Ti5Te4 in I4/m, Pt substituting for Ti (12-fold site), 1 in 15 by SOGGA (remark: doubtful: it includes the strain energy of another functional's geometry) => energy of substitution 0.15 eV
CFeY2Zn in P4/mmm, tetragonal, copper substituting for iron, site fraction 1/6 by HSE => energy of substitution -0.40 eV
Be2CuGaS4 in I-42m, tetragonal, tin substituting for gallium, site fraction 1/4 by PBEsol+D3 (remark: doubtful: it includes the strain energy of another functional's geometry) => energy of substitution 2.17 eV
wurtzite-stannite Cu2ZnGeS4 in Pmn21, Br substituting for S (site 2 of 3), 1 in 16 by GGA-PBEsol => energy of substitution 1.09 eV
Al4Mo in Cm, monoclinic, nickel substituting for aluminum (site 2 of 7), site fraction 1/24 by r²SCAN (remark: doubtful: it includes the strain energy of another functional's geometry) => energy of substitution 1.46 eV
AlPd in P2_13, cubic, gold substituting for palladium, site fraction 1/16 by PET-OMat-S (machine-learned potential) => energy of substitution 0.88 eV
L12 FePd3, ruthenium substituting for palladium, site fraction 1/24 by r²SCAN (remark: doubtful: it includes the strain energy of another functional's geometry) => energy of substitution 1.01 eV
W2Mo2S7Te in Pm, I substituting for Te, 1 in 4 by rVV10 => energy of substitution 0.73 eV
Na2SbScTe4 in P2/m, monoclinic, lead substituting for antimony, site fraction 1/4 by r2SCAN+rVV10 => energy of substitution -0.19 eV
NSeTi3 in Cmcm, orthorhombic, sulfur substituting for selenium, site fraction 1/6 by r²SCAN => energy of substitution -0.79 eV
Ta2PdS6 in C2/m, Cl substituting for S (site 2 of 3), 1 in 18 by r2SCAN+D3(BJ) => energy of substitution -0.01 eV
Al3As2B3P4 in Cm, monoclinic, gallium substituting for boron (next to 1 As and 3 P), site fraction 1/6 by r²SCAN => energy of substitution -1.32 eV
O4SnSr2 in P4_2/ncm, tetragonal, chromium substituting for tin, site fraction 1/4 by GGA-PBEsol => energy of substitution -0.34 eV
Sb3Te4Y8 in C2/m, monoclinic, selenium substituting for tellurium (site 3 of 3), site fraction 1/8 by HSE => energy of substitution -0.86 eV
CNiPtY2 in P4/mmm, tetragonal, palladium substituting for nickel, site fraction 1/6 by GGA-PBEsol => energy of substitution 0.29 eV
Cd2S5SeZn4 in Pm, monoclinic, aluminum substituting for cadmium (next to 3 S and 1 Se), site fraction 1/4 by DFT-LDA (remark: doubtful: it includes the strain energy of another functional's geometry) => energy of substitution 0.23 eV
SnTe in Pnma, orthorhombic, aluminum substituting for tin, site fraction 1/16 by HSE (remark: doubtful: it includes the strain energy of another functional's geometry) => energy of substitution 0.65 eV
L12 Fe3Pt, titanium substituting for iron, site fraction 1/24 by GGA-PBEsol (remark: doubtful) => energy of substitution -1.51 eV
BaSi2 in P4332, Pb substituting for Si, 1 in 32 by WC (remark: doubtful: it includes the strain energy of another functional's geometry) => energy of substitution 0.67 eV
AlF5H2K2O in Cmcm, orthorhombic, cobalt substituting for aluminum, site fraction 1/4 by SCAN+rVV10 (remark: doubtful: it includes the strain energy of another functional's geometry) => energy of substitution 7.04 eV
Sr3NBi in Pm-3m, Si substituting for N, 1 in 7 by r²SCAN => energy of substitution 3.65 eV
Ni3PtSi5 in P3m1, trigonal, gallium substituting for silicon (site 5 of 5), site fraction 1/20 by optB88-vdW (remark: doubtful: it includes the strain energy of another functional's geometry) => energy of substitution 0.15 eV
A15 V3Pd in Pm-3n, In substituting for V, 1 in 24 by optB88-vdW (remark: doubtful: it includes the strain energy of another functional's geometry) => energy of substitution 0.50 eV
Cu2GaAlSe4 in I-42m, Zn substituting for Al, 1 in 5 by r2SCAN+D3(BJ)-ATM => energy of substitution 0.76 eV